SrPbTi2O6 (No. 44), -1.5% uniaxial strain along [001] by DFT (r2SCAN) -> electron band mass 0.74 mₑ
Mg2Zn3O5 (No. 8) by DFT-PBE -> electron band mass 0.24 mₑ
La2ScNbO7 (Ama2) by DFT-PBE (remark: doubtful) -> electron band mass 1.59 mₑ
TiO2-II (Pbcn) by DFT-PBEsol (remark: doubtful) -> electron band mass 1.95 mₑ [observed: TiO2 (anatase, I41/amd): electron mass 1 m_e (smallest effective mass, slightly oxygen-deficient)]
NaAgCuF4 (No. 7), +4.5% shear strain between [010] and [001] by DFT (LDA) (remark: doubtful) -> electron band mass 2.58 mₑ
InGa3O6 (No. 8), +2.4% biaxial strain in the (100) plane by vdW-DF-C09 -> electron band mass 0.16 mₑ
GeSi2N4 (P21/m), +4.5% shear strain between [010] and [100] by PBE+D3(BJ) (remark: doubtful) -> electron band mass 0.51 mₑ
cubic perovskite KNbO3 by DFT-PBE (remark: doubtful) -> electron band mass 0.39 mₑ
TiSiC2 (No. 46) by DFT-PBE -> electron band mass 0.81 mₑ
Ga5AlN6 (No. 156), +1% uniaxial strain along [11-20] by GLLB-SC -> electron band mass 0.21 mₑ
Ga3PAs2 (P3m1), -1% uniaxial strain along [1-100] by DFT-PBEsol -> electron band mass 0.12 mₑ
TiWO5 (I4mm), on the lattice of SnWO5 by DFT-PBE (remark: doubtful) -> electron band mass 0.41 mₑ